First-principles data

[DFT (r2SCAN)] Y2Pd2Cu3 in C2/m, no. 12: absorptive part of the interband relative permittivity at 3 eV = 10, absorptive part of the interband relative permittivity at 5 eV = 6.3